Relaxed structures from a DFT study of interstitial H near the interface of amorphous Al2O3 on ZnO(11-20)

They can include metastable forms and reference structures, such as a clean host or a free molecule. Learned potentials proposed many of the starting structures, and made any amorphous part.

A periodic cell (Al50HO139Zn64, net moment 1 μB), relaxed in r2SCAN:
254
Lattice="11.2082 0 0 0 10.4233 0 0 0 24.4161" pbc="T T T"
Zn 7.551 2.719 0.266
O 3.946 7.178 0.512
O 9.703 1.76 0.592
Zn 3.837 5.181 0.624
O 7.582 10.077 0.595
Zn 9.572 10.228 0.611
O 7.559 4.651 0.652
O 3.802 2.095 0.84
Zn 1.89 2.646 0.812
O 1.881 4.638 0.758
O 9.483 7.302 0.85
Zn 2.001 7.931 0.792
Zn 7.651 7.968 0.848
O 1.999 9.836 0.785
Zn 3.743 0.091 0.947
Zn 9.312 5.278 0.969
O 6.744 2.111 2.164
Zn 6.651 5.221 2.233
Zn 6.739 0.156 2.31
Zn 10.36 2.538 2.274
O 4.744 4.663 2.276
Zn 4.835 7.824 2.262
O 4.891 9.814 2.328
O 1.049 1.979 2.385
Zn 4.898 2.7 2.401
O 10.417 4.535 2.374
O 1.13 7.197 2.431
O 6.687 7.216 2.354
O 10.392 9.79 2.352
Zn 1.044 10.415 2.351
Zn 1.042 5.247 2.478
Zn 10.488 7.836 2.453
O 3.909 1.974 3.929
O 9.473 1.972 3.927
Zn 7.616 2.635 3.854
O 7.585 4.607 3.897
Zn 3.875 5.241 3.943
O 3.908 7.216 3.892
O 7.613 9.802 3.894
Zn 2.032 2.58 3.99
O 2.028 4.559 4.004
Zn 9.459 5.179 4.004
O 9.483 7.158 3.996
Zn 2.047 7.848 4.035
Zn 7.62 7.817 3.974
O 2.032 9.817 3.976
Zn 3.908 10.414 3.956
Zn 9.479 10.42 3.972
O 6.706 1.962 5.495
O 4.816 4.569 5.538
Zn 6.686 5.193 5.534
Zn 4.83 7.8 5.541
Zn 6.706 10.405 5.54
O 1.084 1.954 5.594
Zn 4.839 2.59 5.554
Zn 10.42 2.567 5.55
O 10.424 4.544 5.592
Zn 1.079 5.181 5.619
O 1.089 7.159 5.613
O 6.691 7.17 5.585
Zn 10.426 7.784 5.604
O 4.839 9.774 5.557
O 10.42 9.764 5.581
Zn 1.077 10.401 5.59
Zn 7.638 2.55 7.125
O 7.626 4.528 7.14
O 3.895 1.941 7.154
O 9.503 1.919 7.181
Zn 2.026 2.566 7.207
O 2.019 4.543 7.232
Zn 9.494 5.148 7.218
Zn 3.88 5.178 7.151
O 9.488 7.127 7.21
O 3.89 7.154 7.158
Zn 2.021 7.779 7.228
Zn 7.626 7.769 7.202
O 7.63 9.744 7.157
O 2.019 9.755 7.199
Zn 3.886 10.386 7.158
Zn 9.497 10.364 7.218
Zn 4.861 2.558 8.74
Zn 6.692 5.149 8.736
O 6.72 1.907 8.772
Zn 10.441 2.517 8.789
O 4.819 4.537 8.776
O 10.424 4.495 8.842
Zn 1.074 5.14 8.845
O 6.693 7.125 8.847
Zn 10.436 7.75 8.8
Zn 4.831 7.779 8.757
O 4.828 9.751 8.775
Zn 6.705 10.349 8.778
Zn 1.073 10.384 8.799
O 1.115 1.941 8.855
O 1.094 7.121 8.857
O 10.425 9.724 8.853
Zn 7.694 2.494 10.347
O 7.639 4.473 10.329
Zn 3.844 5.172 10.327
Zn 3.849 10.393 10.344
O 9.548 1.827 10.432
O 3.936 1.955 10.369
Zn 2.069 2.575 10.449
O 3.906 7.148 10.393
O 9.511 7.068 10.412
Zn 7.653 7.718 10.435
Zn 2.033 7.771 10.432
O 1.994 9.737 10.405
O 7.656 9.684 10.378
O 1.976 4.568 10.516
Zn 9.511 5.08 10.473
Zn 9.536 10.259 10.528
Zn 6.77 5.114 11.938
O 4.886 9.799 11.937
Zn 10.58 2.375 11.986
Zn 4.861 2.521 11.99
O 4.84 4.558 12.007
Zn 4.847 7.818 11.979
O 1.266 1.836 12.138
O 6.763 1.862 12.065
O 10.42 4.34 12.124
Zn 10.394 7.629 12.058
Zn 6.79 10.245 12.05
Zn 1.112 10.284 12.103
Zn 1.041 5.134 12.211
O 6.665 7.081 12.242
O 1.141 7.203 12.224
O 10.439 9.611 12.233
O 9.166 6.518 13.195
O 2.586 9.521 13.206
O 7.842 4.199 13.271
O 3.668 6.907 13.322
O 7.972 9.272 13.271
O 9.273 1.589 13.434
O 3.733 1.687 13.371
O 2.408 4.232 13.389
Al 3.874 5.178 13.38
Al 7.716 2.473 13.45
Al 2.21 7.865 13.528
Al 4.106 10.384 13.508
Al 7.782 7.542 13.593
Al 2.153 2.435 13.7
Al 9.581 4.844 13.684
Al 9.547 9.923 13.929
O 0.591 2.87 14.43
O 0.197 5.555 14.362
H 5.867 4.533 14.528
O 5.436 10.02 14.531
O 11.055 0.261 14.62
O 4.921 4.627 14.718
O 6.799 1.993 14.886
Al 10.382 1.958 14.853
O 9.885 8.314 14.858
O 9.509 3.731 15.125
O 1.336 8.15 15.084
Al 11.135 7.081 15.16
Al 1.31 4.37 15.307
O 7.477 7.183 15.348
Al 6.788 0.213 15.374
O 8.552 10.402 15.529
O 2.4 0.408 15.714
O 2.765 5.581 15.729
Al 0.975 9.88 15.709
O 2.611 3.046 15.755
Al 3.859 4.215 16.241
Al 6.37 2.963 16.27
O 6.819 4.698 16.339
O 4.997 7.724 16.342
Al 8.933 7.717 16.277
Al 6.235 6.431 16.487
O 10.143 1.822 16.626
O 10.307 6.634 16.655
Al 3.173 1.535 16.821
Al 10.025 3.581 16.816
O 4.723 2.72 16.853
O 0.414 4.37 16.906
Al 3.434 6.792 16.979
O 6.372 0.107 17.086
Al 9.477 0.167 17.084
O 11.098 9.722 17.223
O 4.614 5.428 17.455
O 7.436 2.655 17.586
O 8.652 8.75 17.641
Al 5.046 9.151 17.613
O 1.74 6.86 17.748
O 3.959 0.1 17.822
Al 7.484 4.601 18.017
Al 0.2 5.931 18.01
O 7.209 6.519 18.024
O 9.253 4.465 18.177
Al 7.12 1.124 18.365
O 2.194 1.651 18.409
O 3.903 7.921 18.421
O 8.77 0.632 18.681
O 2.828 4.203 18.846
Al 7.59 8.061 18.878
Al 11.138 9.046 18.888
Al 1.367 3.089 19.098
Al 4.532 4.57 19.069
O 10.693 7.325 19.145
O 6.169 9.126 19.139
Al 2.865 0.184 19.182
Al 2.387 7.696 19.171
O 6.266 4.16 19.262
O 1.667 9.29 19.296
O 10.912 2.405 19.38
O 0.437 4.775 19.438
Al 10.011 3.958 19.782
O 6.332 1.441 19.984
Al 9.752 1.262 20.122
O 10.451 9.95 20.237
O 8.676 2.772 20.304
O 2.194 6.681 20.504
O 8.156 7.722 20.496
Al 5.731 10.235 20.489
Al 7.002 3.119 20.56
Al 2.328 4.846 20.68
Al 9.809 6.973 20.679
O 3.933 10.315 20.651
O 4.198 4.797 20.797
O 1.828 3.06 20.862
O 9.496 5.236 20.929
O 6.892 4.394 21.813
O 11.053 7.646 21.787
O 6.67 9.639 21.852
O 1.412 0.194 22.046
O 10.176 1.19 21.987
Al 10.919 9.941 21.997
Al 5.303 5.1 22.125
Al 7.12 7.791 22.142
Al 1.686 2.003 22.212
O 5.479 6.86 22.15
Al 1.617 7.113 22.172
O 1.829 5.288 22.368
Al 3.157 10.132 22.353
Al 8.672 4.954 22.548
O 2.95 8.293 22.537
O 3.338 1.598 22.71
O 8.513 6.813 22.78
O 8.795 3.292 23.093
Al 10.145 2.288 23.383
Al 4.594 7.939 23.421
O 0.699 2.811 23.488
O 4.637 4.184 23.504
O 10.195 9.238 23.466
O 6.152 1.586 23.611
O 10.307 5.324 23.612
Al 10.248 7.378 23.579
O 4.539 9.826 23.573
Al 6.382 10.175 23.622
Al 4.584 2.408 23.676
Al 0.851 5.077 23.782
O 6.407 8.255 23.828
O 0.89 6.994 23.929

A periodic cell (Al50HO139Zn64, charge +1), relaxed in r2SCAN:
254
Lattice="11.2082 0 0 0 10.4233 0 0 0 24.4161" pbc="T T T"
Zn 7.51 2.711 0.254
O 3.927 7.169 0.516
O 9.688 1.742 0.599
Zn 3.818 5.17 0.618
O 7.562 10.063 0.589
Zn 9.554 10.211 0.597
O 7.543 4.619 0.701
Zn 1.86 2.626 0.801
O 1.862 4.622 0.76
Zn 1.979 7.92 0.769
Zn 7.637 7.939 0.81
O 1.988 9.821 0.81
Zn 3.734 0.081 0.933
O 3.776 2.088 0.853
Zn 9.3 5.251 0.949
O 9.468 7.282 0.854
O 6.721 2.095 2.19
Zn 6.63 5.218 2.249
Zn 4.819 7.818 2.24
Zn 6.728 0.14 2.293
Zn 10.345 2.533 2.263
O 4.724 4.659 2.286
O 6.673 7.214 2.342
O 4.876 9.808 2.334
O 1.037 1.975 2.4
Zn 4.88 2.694 2.394
O 10.407 4.528 2.379
O 1.122 7.188 2.436
Zn 10.482 7.826 2.43
O 10.381 9.781 2.353
Zn 1.028 10.412 2.354
Zn 1.034 5.237 2.468
Zn 7.616 2.637 3.845
O 9.475 1.977 3.942
O 7.586 4.607 3.913
Zn 3.869 5.242 3.947
O 3.907 7.218 3.895
Zn 7.628 7.823 3.929
O 7.615 9.807 3.895
Zn 3.905 10.419 3.947
Zn 9.481 0.002 3.964
O 3.906 1.979 3.95
Zn 2.029 2.583 3.984
O 2.023 4.562 4.008
Zn 9.459 5.18 3.995
O 9.486 7.161 4
Zn 2.047 7.851 4.016
O 2.03 9.819 3.988
Zn 6.712 0.004 5.524
O 6.717 1.98 5.514
Zn 10.434 2.581 5.546
Zn 6.689 5.197 5.535
O 6.696 7.175 5.548
Zn 4.84 7.813 5.521
O 1.096 1.964 5.612
Zn 4.847 2.602 5.556
O 4.819 4.581 5.552
O 10.432 4.559 5.595
Zn 1.089 5.187 5.618
O 1.107 7.168 5.621
Zn 10.449 7.798 5.577
O 4.85 9.786 5.555
O 10.43 9.776 5.583
Zn 1.087 10.412 5.594
Zn 7.67 2.582 7.119
O 7.647 4.559 7.145
Zn 7.657 7.797 7.103
O 7.652 9.769 7.146
O 9.53 1.938 7.194
O 3.921 1.955 7.175
Zn 2.049 2.571 7.217
O 2.04 4.547 7.224
Zn 3.898 5.187 7.173
Zn 9.518 5.169 7.221
O 3.934 7.165 7.161
O 9.517 7.155 7.21
Zn 2.073 7.79 7.209
O 2.042 9.765 7.202
Zn 3.906 10.402 7.153
Zn 9.523 10.386 7.22
Zn 6.72 0.001 8.747
Zn 6.713 5.156 8.75
Zn 10.569 7.766 8.741
O 6.759 1.967 8.778
Zn 10.478 2.532 8.802
Zn 4.883 2.581 8.762
O 10.45 4.51 8.836
O 4.844 4.558 8.796
O 1.184 7.105 8.848
O 6.729 7.145 8.779
Zn 4.861 7.796 8.764
O 10.463 9.734 8.849
O 4.868 9.764 8.761
Zn 1.119 10.39 8.818
O 1.149 1.942 8.871
Zn 1.116 5.118 8.856
Zn 7.955 7.876 10.02
O 7.721 9.738 10.315
Zn 3.891 10.399 10.338
O 3.984 1.948 10.386
O 9.585 1.862 10.447
Zn 7.725 2.545 10.377
O 7.639 4.552 10.364
Zn 3.913 5.122 10.417
O 3.974 7.112 10.398
O 9.632 7.064 10.354
O 2.052 9.701 10.396
Zn 2.108 2.538 10.495
O 2.042 4.531 10.489
Zn 9.542 5.063 10.496
Zn 2.085 7.738 10.454
Zn 9.618 10.306 10.553
O 4.927 9.752 11.901
O 6.789 1.805 12.018
Zn 10.655 2.353 12.022
Zn 4.738 7.82 12.019
Zn 6.82 10.195 12.038
Zn 4.887 2.475 12.057
O 10.525 4.322 12.071
O 4.884 4.504 12.077
Zn 6.79 5.04 12.063
Zn 10.454 7.598 12.055
Zn 1.207 10.218 12.14
O 1.318 1.76 12.154
Zn 1.146 5.076 12.205
O 1.208 7.139 12.221
O 10.524 9.58 12.202
O 6.455 6.939 12.909
O 8.012 4.07 13.132
O 9.154 6.445 13.076
O 8.067 9.221 13.137
O 2.687 9.374 13.193
O 9.293 1.488 13.418
O 3.743 1.601 13.379
Al 7.742 2.394 13.422
O 2.436 4.154 13.39
O 3.727 6.759 13.4
Al 4.155 10.319 13.515
Al 9.649 4.786 13.634
Al 3.972 4.991 13.582
Al 2.256 7.739 13.586
H 5.849 6.8 13.657
Al 2.181 2.37 13.791
Al 8.015 7.588 13.782
Al 9.562 9.947 13.885
O 0.165 5.537 14.344
O 0.552 2.846 14.359
O 5.536 9.947 14.457
O 11.064 0.218 14.622
O 6.771 1.976 14.819
O 4.916 4.235 14.85
O 9.79 8.227 14.783
Al 10.375 1.926 14.854
O 9.51 3.687 15.089
O 1.295 8.126 15.068
Al 11.105 7.053 15.16
Al 1.259 4.335 15.297
Al 6.769 0.25 15.402
O 7.508 7.295 15.462
O 8.534 10.353 15.518
O 2.413 0.382 15.677
O 2.719 5.544 15.712
Al 0.979 9.86 15.725
O 2.511 2.981 15.751
Al 6.16 3.205 15.957
Al 3.774 4.149 16.257
O 6.864 4.836 16.288
O 4.953 7.698 16.33
Al 8.952 7.755 16.386
Al 6.255 6.483 16.527
O 10.13 1.799 16.615
O 10.311 6.655 16.671
Al 3.157 1.498 16.849
Al 9.966 3.559 16.799
O 4.645 2.675 16.913
O 0.355 4.361 16.88
Al 3.424 6.74 16.993
O 6.32 0.061 17.084
Al 9.432 0.175 17.101
O 11.071 9.704 17.202
O 7.273 2.719 17.358
O 4.564 5.379 17.463
Al 5.014 9.12 17.635
O 1.724 6.823 17.739
O 8.705 8.794 17.748
O 3.903 0.05 17.832
Al 7.428 4.528 17.944
Al 0.19 5.902 18.01
O 7.191 6.565 18.068
O 9.195 4.419 18.163
Al 7.012 1.246 18.253
O 2.136 1.607 18.415
O 3.875 7.884 18.425
O 8.667 0.736 18.633
O 2.777 4.161 18.853
Al 7.563 8.083 18.925
Al 11.084 9.025 18.875
Al 4.5 4.498 19.047
Al 1.32 3.051 19.11
O 10.681 7.298 19.144
Al 2.816 0.152 19.195
O 6.247 4.145 19.244
Al 2.353 7.667 19.166
O 6.121 9.103 19.16
O 1.617 9.256 19.301
O 10.861 2.384 19.381
O 0.391 4.746 19.423
Al 9.963 3.945 19.768
O 6.272 1.469 19.934
Al 9.675 1.26 20.103
O 10.375 9.946 20.209
O 8.63 2.776 20.319
Al 6.956 3.123 20.547
O 2.166 6.65 20.5
O 8.149 7.733 20.535
Al 5.708 10.255 20.467
Al 2.312 4.815 20.678
Al 9.792 6.955 20.665
O 3.9 10.311 20.655
O 4.177 4.746 20.786
O 1.78 3.039 20.872
O 9.465 5.226 20.926
O 6.86 4.383 21.818
O 11.023 7.626 21.786
O 6.634 9.652 21.847
O 1.371 0.172 22.038
O 10.131 1.178 21.985
Al 10.87 9.931 21.975
Al 5.269 5.088 22.113
Al 7.093 7.783 22.139
Al 1.642 1.978 22.214
O 5.446 6.848 22.151
Al 1.592 7.091 22.162
Al 3.124 10.117 22.345
O 1.819 5.268 22.372
Al 8.632 4.939 22.529
O 2.917 8.277 22.541
O 3.292 1.581 22.731
O 8.463 6.784 22.813
O 8.762 3.289 23.117
Al 10.11 2.273 23.382
Al 4.565 7.928 23.411
O 0.666 2.793 23.5
O 4.611 4.175 23.507
O 10.163 9.219 23.457
O 6.115 1.578 23.632
O 10.288 5.309 23.608
Al 10.221 7.356 23.568
O 4.505 9.815 23.575
Al 6.352 10.168 23.611
Al 4.546 2.4 23.677
Al 0.831 5.056 23.777
O 6.375 8.253 23.821
O 0.866 6.975 23.928

A periodic cell (Al50HO139Zn64, charge +1), relaxed in r2SCAN:
254
Lattice="11.2082 0 0 0 10.4233 0 0 0 24.4161" pbc="T T T"
Zn 7.524 2.713 0.255
O 3.934 7.174 0.514
O 9.679 1.75 0.59
Zn 3.825 5.173 0.621
O 7.561 10.064 0.593
Zn 9.553 10.217 0.598
O 7.546 4.622 0.706
O 3.778 2.091 0.845
Zn 1.861 2.632 0.797
O 1.863 4.631 0.759
O 9.464 7.293 0.843
Zn 1.984 7.923 0.779
Zn 7.628 7.948 0.825
O 1.992 9.825 0.807
Zn 3.737 0.083 0.933
Zn 9.303 5.261 0.944
O 6.721 2.093 2.19
Zn 6.727 0.138 2.302
Zn 10.341 2.532 2.26
O 4.726 4.658 2.29
Zn 6.635 5.215 2.26
Zn 4.82 7.815 2.255
O 4.874 9.805 2.334
O 10.379 9.781 2.35
O 1.035 1.976 2.393
Zn 4.879 2.691 2.394
O 10.404 4.53 2.377
O 1.119 7.188 2.438
O 6.676 7.213 2.36
Zn 10.474 7.825 2.435
Zn 1.028 10.41 2.353
Zn 1.033 5.236 2.473
Zn 7.612 2.63 3.85
O 3.903 1.971 3.946
O 9.472 1.969 3.935
O 7.582 4.602 3.928
O 3.907 7.211 3.909
O 7.61 9.795 3.899
Zn 2.025 2.575 3.983
O 2.022 4.555 4.01
Zn 3.871 5.234 3.957
Zn 9.457 5.174 4
O 9.483 7.155 4.005
Zn 2.042 7.842 4.028
Zn 7.618 7.81 3.969
O 2.026 9.812 3.986
Zn 3.902 10.409 3.952
Zn 9.476 10.414 3.966
O 6.711 1.959 5.508
Zn 10.429 2.565 5.544
Zn 4.836 7.795 5.548
Zn 6.708 10.401 5.536
O 1.092 1.952 5.608
Zn 4.843 2.587 5.556
O 10.429 4.544 5.599
O 4.819 4.568 5.562
Zn 1.086 5.179 5.622
Zn 6.69 5.191 5.557
O 1.099 7.158 5.629
O 6.699 7.168 5.6
Zn 10.434 7.783 5.6
O 4.841 9.77 5.557
O 10.424 9.763 5.583
Zn 1.081 10.398 5.595
Zn 7.658 2.549 7.117
O 3.913 1.938 7.172
O 9.523 1.92 7.189
Zn 2.044 2.56 7.214
O 2.037 4.538 7.231
O 7.641 4.529 7.167
Zn 9.511 5.15 7.225
Zn 3.901 5.17 7.186
O 3.912 7.147 7.182
O 9.508 7.128 7.223
Zn 2.042 7.772 7.237
Zn 7.643 7.766 7.208
O 2.033 9.749 7.202
O 7.645 9.741 7.15
Zn 3.899 10.381 7.16
Zn 9.51 10.363 7.222
O 6.743 1.908 8.763
Zn 10.473 2.514 8.793
Zn 4.879 2.553 8.76
O 4.85 4.534 8.815
Zn 1.097 5.128 8.846
Zn 6.725 5.135 8.774
Zn 10.467 7.747 8.808
Zn 4.858 7.759 8.788
O 4.855 9.732 8.761
Zn 6.723 10.348 8.771
Zn 1.096 10.372 8.809
O 1.141 1.928 8.864
O 10.44 4.495 8.853
O 1.123 7.109 8.874
O 6.727 7.112 8.865
O 10.447 9.721 8.851
Zn 7.734 2.466 10.33
Zn 3.885 10.366 10.339
O 9.592 1.825 10.439
O 3.973 1.926 10.381
O 7.677 4.457 10.393
Zn 3.88 5.14 10.401
O 3.939 7.116 10.421
O 9.55 7.072 10.427
Zn 7.693 7.736 10.442
O 2.029 9.715 10.399
O 7.694 9.696 10.353
Zn 2.101 2.513 10.483
O 2.021 4.51 10.478
Zn 9.549 5.091 10.495
Zn 2.073 7.754 10.454
Zn 9.579 10.248 10.547
Zn 6.694 5.138 11.9
O 4.918 9.747 11.901
O 6.784 1.85 12.017
Zn 10.643 2.357 11.995
Zn 4.855 2.492 12.041
Zn 4.843 7.761 12.05
Zn 6.805 10.209 12.045
O 10.493 4.338 12.119
O 4.846 4.51 12.071
Zn 10.459 7.608 12.077
Zn 1.189 10.24 12.136
O 1.304 1.788 12.17
Zn 1.188 5.083 12.176
O 1.208 7.142 12.238
O 6.703 7.076 12.218
O 10.512 9.589 12.22
O 9.188 6.459 13.187
O 8.068 9.239 13.166
O 2.663 9.411 13.188
O 3.738 1.618 13.379
O 9.277 1.611 13.402
Al 7.688 2.389 13.435
O 2.44 4.181 13.417
O 7.694 4.193 13.364
O 3.746 6.782 13.406
Al 4.148 10.328 13.488
Al 3.987 5.024 13.597
Al 7.833 7.542 13.562
Al 2.284 7.764 13.578
Al 9.882 4.911 13.722
Al 2.176 2.385 13.806
Al 9.577 9.896 13.918
H 7.474 4.526 14.259
O 0.544 2.908 14.376
O 0.255 5.613 14.387
O 5.527 9.957 14.441
O 11.062 0.271 14.598
O 6.751 1.973 14.838
Al 10.373 1.955 14.826
O 9.916 8.305 14.846
O 4.909 4.221 14.861
O 9.494 3.796 15.069
O 1.379 8.167 15.104
Al 11.181 7.122 15.237
Al 1.306 4.363 15.314
O 7.481 7.28 15.303
Al 6.765 0.234 15.39
O 8.535 10.386 15.488
O 2.394 0.446 15.653
O 2.742 5.564 15.726
Al 0.979 9.9 15.707
O 2.515 3.004 15.769
Al 6.12 3.175 15.989
O 6.89 4.826 16.2
Al 3.776 4.165 16.277
O 4.956 7.722 16.326
Al 8.923 7.745 16.28
Al 6.253 6.494 16.424
O 10.087 1.844 16.575
O 10.282 6.644 16.664
Al 9.977 3.601 16.779
Al 3.147 1.514 16.855
O 4.63 2.684 16.946
O 0.367 4.384 16.874
Al 3.435 6.761 16.99
O 6.315 0.081 17.074
Al 9.429 0.182 17.073
O 11.084 9.754 17.203
O 7.256 2.742 17.364
O 4.593 5.392 17.45
O 8.675 8.796 17.648
Al 5.012 9.126 17.627
O 1.714 6.844 17.727
O 3.886 0.046 17.81
Al 7.43 4.568 17.904
Al 0.177 5.923 18.011
O 7.212 6.573 17.96
O 9.192 4.436 18.145
Al 7.022 1.254 18.245
O 2.147 1.624 18.425
O 3.878 7.883 18.427
O 8.676 0.735 18.613
O 2.788 4.189 18.845
Al 7.574 8.083 18.862
Al 11.099 9.049 18.866
Al 4.513 4.524 19.044
Al 1.325 3.074 19.108
O 10.675 7.325 19.133
O 6.132 9.106 19.138
Al 2.824 0.162 19.194
O 6.267 4.189 19.228
Al 2.351 7.674 19.16
O 1.626 9.267 19.301
O 10.867 2.397 19.362
O 0.387 4.759 19.41
Al 9.963 3.955 19.751
O 6.279 1.481 19.919
Al 9.684 1.27 20.089
O 10.378 9.958 20.198
O 8.636 2.782 20.299
Al 6.965 3.145 20.525
O 2.168 6.656 20.494
O 8.137 7.727 20.483
Al 5.724 10.259 20.452
O 3.916 10.317 20.643
Al 2.329 4.827 20.685
Al 9.787 6.971 20.659
O 4.191 4.751 20.784
O 1.785 3.059 20.869
O 9.472 5.236 20.908
O 6.871 4.393 21.806
O 11.029 7.645 21.774
O 6.646 9.657 21.834
O 1.382 0.181 22.021
O 10.139 1.19 21.971
Al 10.878 9.942 21.965
Al 5.281 5.093 22.115
O 5.451 6.853 22.142
Al 7.096 7.791 22.116
Al 1.651 1.987 22.207
Al 1.597 7.108 22.157
Al 3.137 10.126 22.337
O 1.831 5.285 22.375
Al 8.649 4.95 22.514
O 2.928 8.287 22.532
O 3.304 1.588 22.717
O 8.484 6.805 22.772
O 8.775 3.303 23.107
Al 10.116 2.279 23.374
Al 4.573 7.933 23.409
O 10.167 9.236 23.448
O 0.674 2.787 23.496
O 4.62 4.18 23.506
O 6.126 1.582 23.628
O 10.294 5.326 23.6
Al 10.223 7.374 23.561
O 4.516 9.82 23.57
Al 6.362 10.171 23.607
Al 4.556 2.403 23.674
Al 0.838 5.084 23.779
O 6.388 8.255 23.809
O 0.869 6.995 23.923
